Simulation summary

When TaRuSb [F-43m] is calculated with r2SCAN (remark: without LO-TO splitting), the highest Γ-point phonon frequency is 233 cm-1.

We ran rVV10 on MgZnPb2Br8 [C2/m] (-3% uniaxial strain along [010]) (remark: without LO-TO splitting) and found that its highest Γ-point phonon frequency is 222 cm-1.